When neutral Mo(Cu) in Mo5CuAl2 (P-4m2, tetragonal) (supercell size: 32 atoms) is calculated with PBEsol+DMFT, the largest screened d-shell local moment in the paramagnetic phase is 0.146 μ_B and the instantaneous d-shell moment (maximum over sites) is 1.807 μ_B. When Zr4FeCu3 (1 1 0) (P4/mmm, tetragonal) (film thickness 6.8 Å) is calculated with PBEsol+DMFT, the largest screened d-shell local moment in the paramagnetic phase is 0.230 μ_B, the instantaneous d-shell moment (maximum over sites) is 1.776 μ_B and the quasiparticle mass enhancement is 1.034. When the (110) surface of TiNiCuAl (F-43m) (6.2 Å film) is calculated with PBEsol+DMFT, the largest screened d-shell local moment in the paramagnetic phase is 0.341 μ_B, the instantaneous d-shell moment (maximum over sites) is 1.684 μ_B and the quasiparticle mass enhancement is 1.234. We ran PBEsol+DMFT on a (10-10) slab of Mn3Ga (thickness ≈ 9 Å, In substituted for the outermost Ga) and found that its largest screened d-shell local moment in the paramagnetic phase is 2.170 μ_B and its instantaneous d-shell moment (maximum over sites) is 2.822 μ_B. We ran PBEsol+DMFT on Mn(Ta) in tantalum phosphide (TaP) (I41md, tetragonal) (doped with 25% manganese) and found that its largest screened d-shell local moment in the paramagnetic phase is 1.981 μ_B and its instantaneous d-shell moment (maximum over sites) is 2.796 μ_B. When Cu(Ag) (site 2 of 2) in Sc3PdAg3O8 (C2/m, monoclinic) (1 of 6 replaced) is calculated with PBEsol+DMFT, the largest screened d-shell local moment in the paramagnetic phase is 0.033 μ_B and the instantaneous d-shell moment (maximum over sites) is 1.118 μ_B. We ran PBEsol+DMFT on Zn(Mn) (site 1 of 2) in Mn3Co4Si (I4/mmm, tetragonal) (1 of 12 replaced) and found that its largest screened d-shell local moment in the paramagnetic phase is 3.291 μ_B and its instantaneous d-shell moment (maximum over sites) is 3.503 μ_B. We ran PBEsol+DMFT on Mo(Cu) in copper indium telluride (CuInTe2) (I-42d, tetragonal) (1 of 8 replaced) and found that its largest screened d-shell local moment in the paramagnetic phase is 0.943 μ_B and its instantaneous d-shell moment (maximum over sites) is 1.901 μ_B. When Si(Ni) in 2H-barium nickelate (P63/mmc, hexagonal) (1 of 6 replaced) is calculated with PBEsol+DMFT, the largest screened d-shell local moment in the paramagnetic phase is 0.058 μ_B and the instantaneous d-shell moment (maximum over sites) is 1.176 μ_B. We ran PBEsol+DMFT on neutral Vac(Ir) (14-fold site) in V3Ir4Al8 (Pm-3m, cubic) (supercell size: 30 atoms) and found that its largest screened d-shell local moment in the paramagnetic phase is 1.098 μ_B and its instantaneous d-shell moment (maximum over sites) is 2.235 μ_B. We ran PBEsol+DMFT on neutral V(Zr) (12-fold site) in Zr6PdTe2 (P31m, trigonal) (supercell size: 27 atoms) and found that its largest screened d-shell local moment in the paramagnetic phase is 0.014 μ_B and its instantaneous d-shell moment (maximum over sites) is 0.889 μ_B. We ran PBEsol+DMFT on Ga(Cu) in FePt6Cu (P4/mmm, tetragonal) (1 of 4 replaced) and found that its largest screened d-shell local moment in the paramagnetic phase is 2.855 μ_B and its instantaneous d-shell moment (maximum over sites) is 3.010 μ_B. We ran PBEsol+DMFT on MgMnF4 (C2/c, monoclinic) and found that its largest screened d-shell local moment in the paramagnetic phase is 4.927 μ_B and its instantaneous d-shell moment (maximum over sites) is 4.934 μ_B. We ran PBEsol+DMFT on Cu2MnSiSe4 (I-42m) and found that its largest screened d-shell local moment in the paramagnetic phase is 4.805 μ_B and its instantaneous d-shell moment (maximum over sites) is 4.827 μ_B. We ran PBEsol+DMFT on Ta3TiVC5 (R3m, rhombohedral) and found that its largest screened d-shell local moment in the paramagnetic phase is 0.195 μ_B and its instantaneous d-shell moment (maximum over sites) is 1.776 μ_B. When Rh2CoAl (1 1 0) (Fm-3m, cubic) (film thickness 6.3 Å) is calculated with PBEsol+DMFT, the largest screened d-shell local moment in the paramagnetic phase is 1.882 μ_B and the instantaneous d-shell moment (maximum over sites) is 2.054 μ_B. When Nb(Ta) in TaFe (Pm-3m, cubic) (1 of 16 replaced) is calculated with PBEsol+DMFT, the largest screened d-shell local moment in the paramagnetic phase is 0.910 μ_B and the instantaneous d-shell moment (maximum over sites) is 1.881 μ_B. We ran PBEsol+DMFT on Sn(Ta) in Heusler TaCo2Al (1 of 8 replaced) and found that its largest screened d-shell local moment in the paramagnetic phase is 0.515 μ_B and its instantaneous d-shell moment (maximum over sites) is 1.462 μ_B. When neutral V(Ru) in RuPtO4 (I41md, tetragonal) (supercell size: 24 atoms) is calculated with PBEsol+DMFT, the largest screened d-shell local moment in the paramagnetic phase is 1.699 μ_B and the instantaneous d-shell moment (maximum over sites) is 2.241 μ_B. When As(S) in CrAg3S4 (I-42m, tetragonal) (1 of 16 replaced) is calculated with PBEsol+DMFT, the largest screened d-shell local moment in the paramagnetic phase is 1.528 μ_B and the instantaneous d-shell moment (maximum over sites) is 2.336 μ_B. When the (001) surface of ScFe4P2 (P42/mnm) (7.0 Å film) is calculated with PBEsol+DMFT, the largest screened d-shell local moment in the paramagnetic phase is 1.815 μ_B and the instantaneous d-shell moment (maximum over sites) is 2.329 μ_B. When Ni substituting for C in Ag2CO3 (P21/m) (1 in 6) is calculated with PBEsol+DMFT, the largest screened d-shell local moment in the paramagnetic phase is 2.653 μ_B and the instantaneous d-shell moment (maximum over sites) is 2.710 μ_B. When Li substituting for Pt (next to 11 Pt and 1 Ti) in TiPt8 (I4/mmm) (12.5% Li) is calculated with PBEsol+DMFT, the largest screened d-shell local moment in the paramagnetic phase is 0.048 μ_B and the instantaneous d-shell moment (maximum over sites) is 1.544 μ_B. We ran PBEsol+DMFT on Cu(Fe) in Co2FeAl (Fm-3m, cubic) (doped with 12.5% copper) and found that its largest screened d-shell local moment in the paramagnetic phase is 2.547 μ_B and its instantaneous d-shell moment (maximum over sites) is 2.765 μ_B. When Mn3Ni (1 0 0) (I4/mmm, tetragonal) (film thickness 3.5 Å) is calculated with PBEsol+DMFT, the largest screened d-shell local moment in the paramagnetic phase is 3.832 μ_B and the instantaneous d-shell moment (maximum over sites) is 3.919 μ_B. When HfFeNiSi2 (I-4m2, tetragonal) is calculated with PBEsol+DMFT, the largest screened d-shell local moment in the paramagnetic phase is 0.379 μ_B, the instantaneous d-shell moment (maximum over sites) is 1.668 μ_B and the quasiparticle mass enhancement is 1.367. We ran PBEsol+DMFT on O(N) (site 4 of 5) in Ti6Cr2C3N5 (P1, triclinic) (1 of 10 replaced) and found that its largest screened d-shell local moment in the paramagnetic phase is 1.696 μ_B and its instantaneous d-shell moment (maximum over sites) is 2.377 μ_B. We ran PBEsol+DMFT on Sc(Fe) in cubic strontium ferrate(IV) (1 of 7 replaced) and found that its largest screened d-shell local moment in the paramagnetic phase is 3.588 μ_B and its instantaneous d-shell moment (maximum over sites) is 3.764 μ_B. We ran PBEsol+DMFT on neutral V(Ni) (site 1 of 3) in ScNi7 (P-6m2, hexagonal) (supercell size: 24 atoms) and found that its largest screened d-shell local moment in the paramagnetic phase is 0.233 μ_B and its instantaneous d-shell moment (maximum over sites) is 1.047 μ_B. We ran PBEsol+DMFT on V3CrPt4 (I4/mmm, tetragonal) and found that its largest screened d-shell local moment in the paramagnetic phase is 1.152 μ_B, its instantaneous d-shell moment (maximum over sites) is 2.388 μ_B and its quasiparticle mass enhancement is 1.745. When CsMnBiCl6 (P312, trigonal) is calculated with PBEsol+DMFT, the largest screened d-shell local moment in the paramagnetic phase is 4.872 μ_B and the instantaneous d-shell moment (maximum over sites) is 4.885 μ_B. When neutral V(Hf) (site 1 of 2) in Hf3TaFe4 (P4/mmm, tetragonal) (supercell size: 32 atoms) is calculated with PBEsol+DMFT, the largest screened d-shell local moment in the paramagnetic phase is 0.453 μ_B and the instantaneous d-shell moment (maximum over sites) is 1.760 μ_B.